Simulation summary

According to GFN1-xTB (tight binding), In4AsN3 [P-43m] (+2.25% uniaxial strain along [111], other dimensions held) has an energy relative to the unstrained structure of 2.829 meV atom⁻¹ and a stress along the uniaxial loading direction (positive for tension) of 2.088 GPa.
According to PBE, HfZrSi2O8 [I-4m2, #119] (+2.4% uniaxial strain along [100], other dimensions held) has an energy relative to the unstrained structure of 6.730 meV atom⁻¹ and a stress along the uniaxial loading direction (positive for tension) of 8.226 GPa.